Simulation summary

The (001) face of orthorhombic Nb$_{2}$PS$_{10}$ (space group No. 18) (terminated by S over 2 S, from the bulk band edges) was studied in HSE, where its electron affinity (EA) equals 3.40 eV.
Within r²SCAN, the (110) face of monoclinic CaGeSiO$_{5}$ (space group No. 15) (terminated by O over Ca, from the bulk band edges) is found to have an electron affinity (EA) of 3.40 eV.
The (001) surface of RbCrO3Cl (space group P21/c) (ending in O over O, from the bulk band edges) was studied in HSE, where its electron affinity (EA) equals 4.13 eV.
The (110) face of monoclinic silver titanate (space group No. 15) (terminated by Ag over O and TiO, from the bulk band edges) was studied in HSE, where its electron affinity (EA) equals 3.65 eV.
Within r²SCAN, the (100) face of cubic iron silicide FeSi$_{64}$ (space group No. 215) (terminated by 8 Si over 8 Si, 8 Si, 8 Si, 8 Si, 8 Si and FeSi$_{8}$, from the bulk band edges) is found to have an electron affinity (EA) of 4.41 eV.
The (2-1-15) face of trigonal InSiS$_{3}$ (space group No. 162) (terminated by S (out of In$_{2}$S$_{6}$) over 3 S (out of In$_{2}$S$_{6}$), Si, In$_{2}$S$_{3}$ (out of In$_{2}$S$_{6}$), Si, Si, In$_{2}$S$_{5}$ (out of In$_{2}$S$_{6}$) and Si, from the bulk band edges) was studied in r2SCAN+rVV10, where its electron affinity (EA) equals 5.31 eV.
Within HSE, the (010) face of monoclinic copper germanium sulfide (terminated by half a plane of Cu$_{2}$S$_{2}$ over CuGeS$_{2}$, from the bulk band edges) is found to have an electron affinity (EA) of 4.45 eV.
The (110) face of chalcopyrite ZnGeSb$_{2}$ (terminated by ZnGeSb$_{2}$ over ZnGeSb$_{2}$, from the bulk band edges) was studied in HSE, where its electron affinity (EA) equals 4.16 eV.
The (010) face of monoclinic C$_{12}$H$_{8}$Ag$_{2}$FeN$_{8}$ (space group No. 15) (terminated by half a plane of H over 2 C, 2 N, half a plane of H and 2 C, from the bulk band edges) was studied in r2SCAN+rVV10, where its electron affinity (EA) equals 3.15 eV.
The (010) face of orthorhombic calcium tin oxide CaSn$_{2}$O$_{3}$ (space group No. 62) (terminated by Sn over O, from the bulk band edges) was studied in HSE, where its electron affinity (EA) equals 3.04 eV.
Within HSE, the (101) surface of YMnAlO5 (space group Pbam) (ending in half a plane of O over half a plane of Al, half a plane of Al, YO4, half a plane of O and 2 Mn, from the bulk band edges) is found to have an electron affinity (EA) of 3.81 eV.
The (210) surface of ZnO2 (space group Pa-3) (ending in half a plane of O over half a plane of Zn, half a plane of O and O, from the bulk band edges) was studied in r²SCAN, where its electron affinity (EA) equals 2.90 eV.